DFT results

r2SCAN+U gives O₆Ti₂V (space group P4₂/mnm, no. 136) a net moment of 0.00 μB per atom.
r²SCAN gives the Pt₃Th (211) surface (space group Pm3̄m, no. 221) a surface energy of 1.53 J/m².
r2SCAN+rVV10 gives Pt2Cu (space group C2/m) a bulk modulus of 246 GPa.
r²SCAN predicts that the GeNi₄Si (001) surface (space group P2₁/m, no. 11) (spin polarization neglected) has a surface energy of 1.70 J/m².
r2SCAN+U gives TiV2MoO10 (space group P21) an energy above competing phases of 8 meV/atom.
r2SCAN+rVV10 gives V_{Ge}⁰ in Ag₂GeMgSe₄ (space group P4̄2m, no. 111) (Ge-rich) a defect formation energy of 3.30 eV.
r²SCAN predicts that Sc4P3 (space group I4/mmm) has a volume of 20.6 Å³ per atom.
r²SCAN predicts that B₅C₂N₅ (space group Pmma, no. 51) has a volume of 9.5 Å³ per atom.